formula, theory, shortest nearest-neighbour distance across the interface [Å], interface dipole barrier [eV]
"H-phase Ti2AlN(0001) deposited on 4H silicon carbide (0001)B, fit 3", r2SCAN+rVV10, 2.27, -0.238